DFT results

When Cs₂RuO₂Cl₄ [I4/mmm, No. 139] is calculated with r²SCAN+D3(BJ), the lowest optical phonon at the zone centre (negative if imaginary) is -118.1 cm⁻¹, the mean electronic relative permittivity is 2.890 and the long-wavelength refractive index (mean over directions) is 1.700.

When Nb₃MoRu₂ [P4/mmm, No. 123] is calculated with PET-OMat-S (machine-learned potential), the lowest optical phonon at the zone centre (negative if imaginary) is 86.04 cm⁻¹.

When HgZn₂SeTe₂ [Imm2, No. 44] is calculated with HISS, the lowest optical phonon at the zone centre (negative if imaginary) is 33.42 cm⁻¹.

We ran DFT-PBEsol on ordered MgIn₁.₅Ga₀.₅O₄ [R3̄m, No. 166] and found that its lowest optical phonon at the zone centre (negative if imaginary) is 84.43 cm⁻¹, its mean electronic relative permittivity is 4.010, its mean lattice thermal conductivity at 300 K is 16.12 W/(m K), its lattice thermal conductivity across the c axis at 300 K is 16.22 W/(m K), its lattice thermal conductivity along the c axis at 300 K is 15.92 W/(m K) and its mean lattice thermal conductivity at 300 K with a single isotope of each element is 16.17 W/(m K).

We ran PET-MAD-S 1.6 (machine-learned potential) on In2S3 [R-3c] (at 4 GPa) and found that its lowest optical phonon at the zone centre (negative if imaginary) is 66.33 cm⁻¹.

We ran DFT-PBEsol on Pt₂P₃N [P2₁, No. 4] (-4.5% [010] uniaxial strain) and found that its lowest optical phonon at the zone centre (negative if imaginary) is 114.6 cm⁻¹.

We ran DFT-r2SCAN on Tl₂CaGeS₄ [I4̄2m, No. 121] and found that its lowest optical phonon at the zone centre (negative if imaginary) is 23.79 cm⁻¹, its mean electronic relative permittivity is 6.444 and its long-wavelength refractive index (mean over directions) is 2.538.

When ordered Mg₀.₂Hg₀.₄Zn₀.₄S [Imm2, No. 44] is calculated with DFT-HSE06, the lowest optical phonon at the zone centre (negative if imaginary) is 23.30 cm⁻¹.

We ran SevenNet-l3i5 (machine-learned potential) on TiAuZnAl [F4̄3m, No. 216] and found that its lowest optical phonon at the zone centre (negative if imaginary) is 101.1 cm⁻¹.

We ran DFT-HSE06 on CaAg₂Zn₂ [I4/mmm, No. 139] and found that its lowest optical phonon at the zone centre (negative if imaginary) is 76.14 cm⁻¹.

We ran DFT (LDA) on AgGaGeS₄ [I4̄, No. 82] and found that its lowest optical phonon at the zone centre (negative if imaginary) is 67.01 cm⁻¹.

When Na3CdH5 [I4/mcm] is calculated with MACE-MPA-0 (machine-learned potential), the lowest optical phonon at the zone centre (negative if imaginary) is -247.4 cm⁻¹.

When Ba₂CoZnO₂Se₂ [P3m1, No. 156] is calculated with DFT-r2SCAN (remark: not the ground state), the lowest optical phonon at the zone centre (negative if imaginary) is 49.82 cm⁻¹.

We ran DFT-r2SCAN on RuSn2 [I4/mcm] and found that its lowest optical phonon at the zone centre (negative if imaginary) is 80.72 cm⁻¹.

We ran PET-MAD-S 1.6 (machine-learned potential) on ordered KLi₂As₀.₅Sb₀.₅ [Pmm2, No. 25] and found that its lowest optical phonon at the zone centre (negative if imaginary) is 76.72 cm⁻¹.

We ran PET-MAD-S 1.6 (machine-learned potential) on CsMgTlF4 [I4mm] and found that its lowest optical phonon at the zone centre (negative if imaginary) is 43.53 cm⁻¹.

We ran DFT-r2SCAN on ordered SbP₀.₅As₁.₅Ga [Pmm2, No. 25] and found that its lowest optical phonon at the zone centre (negative if imaginary) is -78.72 cm⁻¹.

When ordered LiAl₀.₅Ga₀.₅I₄ [C2, No. 5] (-1.5% [001] uniaxial strain) is calculated with DFT-PBEsol, the lowest optical phonon at the zone centre (negative if imaginary) is 21.70 cm⁻¹, the mean electronic relative permittivity is 3.828 and the long-wavelength refractive index (mean over directions) is 1.956.

When PbRuTeO6 [P312] is calculated with DFT-HSE06, the lowest optical phonon at the zone centre (negative if imaginary) is 67.81 cm⁻¹.

We ran DFT-PBEsol on CdAgCl₃ [P3̄1m, No. 162] (lattice parameters set to MgAgCl₃ values) and found that its lowest optical phonon at the zone centre (negative if imaginary) is 25.98 cm⁻¹, its mean electronic relative permittivity is 4.160, its long-wavelength refractive index (mean over directions) is 2.039 and its birefringence (extraordinary less ordinary index) is -0.109.

When LuSc3O6 [R3] is calculated with DFT-PBEsol, the lowest optical phonon at the zone centre (negative if imaginary) is 155.1 cm⁻¹, the mean electronic relative permittivity is 4.708, the long-wavelength refractive index (mean over directions) is 2.170 and the birefringence (extraordinary less ordinary index) is -0.077.

We ran PET-MAD-S 1.6 (machine-learned potential) on Ca₈Cu₃Ag [P422, No. 89] and found that its lowest optical phonon at the zone centre (negative if imaginary) is -64.05 cm⁻¹.

When Mg2Zn3S5 [I-4m2] (on the lattice of Mg2Zn3Se5) is calculated with DFT-PBEsol, the lowest optical phonon at the zone centre (negative if imaginary) is 57.28 cm⁻¹, the mean electronic relative permittivity is 5.336, the long-wavelength refractive index (mean over directions) is 2.310 and the birefringence (extraordinary less ordinary index) is -0.037.

When TiWN [P31m] is calculated with MACE-MPA-0 (machine-learned potential), the lowest optical phonon at the zone centre (negative if imaginary) is 54.64 cm⁻¹.

When Nb₃VO₁₀ [Pm, No. 6] is calculated with rVV10, the lowest optical phonon at the zone centre (negative if imaginary) is -93.90 cm⁻¹.

We ran PET-MAD-S 1.6 (machine-learned potential) on CsBrCl2 [R-3m] and found that its lowest optical phonon at the zone centre (negative if imaginary) is 56.49 cm⁻¹.

We ran DFT-PBEsol on CaCu₃B [P4mm, No. 99] (lattice parameters set to CaPd₃B values) and found that its lowest optical phonon at the zone centre (negative if imaginary) is 96.72 cm⁻¹.

We ran DFT-HSE06 on IrCuZnSn [I4̄m2, No. 119] and found that its lowest optical phonon at the zone centre (negative if imaginary) is 91.45 cm⁻¹.

We ran MACE-MPA-0 (machine-learned potential) on CaY₂Cu₂Au [I4mm, No. 107] and found that its lowest optical phonon at the zone centre (negative if imaginary) is 31.47 cm⁻¹.

We ran DFT (LDA) on chalcopyrite CuTlTe₂ and found that its lowest optical phonon at the zone centre (negative if imaginary) is 38.34 cm⁻¹.

When BaCu2AlS4 [I-42m] is calculated with PET-OMAD-S (machine-learned potential), the lowest optical phonon at the zone centre (negative if imaginary) is 55.60 cm⁻¹.

When ordered In₀.₅Al₀.₂₅Ga₀.₂₅As₀.₅Sb₀.₅ [Pm, No. 6] is calculated with DFT-PBEsol, the lowest optical phonon at the zone centre (negative if imaginary) is 40.40 cm⁻¹.